Computed values

With PET-OMAD-S (machine-learned potential), we obtain for In₄Ca₄AsP₃ in Pm a compression modulus of 47 GPa. Calculations on delafossite LaCuO2 in R-3m (+1.5% biaxial strain in the (11-20) plane) with vdW-DF yield an elastic strain energy of 4.830 meV/atom and a ⟨σ∥⟩ (tension positive) of 2.616 GPa. Calculations on Pb5SnS5Se in P3m1 with HSE12 yield a calculated direct gap Eg,dir of 0.636 eV. With mBJ, we obtain for SrB₂PtO₆ in R-3 (-3.6% biaxial strain in (0001), no Poisson relaxation) a calculated direct gap Eg,dir of 3.695 eV.